{"compound": "a-InGaZnO₄", "system": "O atom (bonded to 2 In, 1 Ga and 1 Zn; 3.89 Å from the defect) at interstitial H (charge -1; as a hydroxyl; nearest metals Ga at 2.5 Å, Zn at 2.7 Å, In at 3.0 Å, In at 3.2 Å and Zn at 3.6 Å)", "method": "LAK on r²SCAN geometries", "remark": "such values missed their lab check; a learned potential made the glass; metals trap two of the electrons, and in HSE06 such forms are almost never as stable as charge +1; includes a lasting rearrangement of the glass", "quadrupole coupling C_Q of ¹⁷O [MHz]": -3.07}